Simulation summary

DFT-PBEsol run on ordered HfTa0.5Nb0.5C2 (R-3m, #166), neutral C interstitial (C_i), 32-atom cell, from the pure elements finished: formation energy = 4.45 eV